| Formula | Space group | Functional | Result |
|---|---|---|---|
| Mg$_{2}$SiSe$_{4}$ | Fd-3m | GGA-PBEsol | volume per atom 22 Å³/atom |
| Zn$_{3}$SSe$_{2}$ | P3m1 | r²SCAN | unit-cell parameter a 3.941 angstrom; c 9.654 angstrom; theoretical density 4.938 g/cm³; mean NN distance 2.390 angstrom |
| AlB$_{2}$ | P6/mmm | GGA-PBEsol | intrinsic resistivity at 300 K 4 micro-ohm cm |
| RhNiCu6 | P4/mmm | PET-OMat-S (machine-learned potential) | E$_{f}$ 0.0 eV per atom |